* CrB-type nickel monoboride, temperature: 1400: PET-MAD corrected by r²SCAN maximum minus minimum axial CTE (300–1400 K, MD with a DFT-corrected MLIP) 8.5 ×10⁻⁶ K⁻¹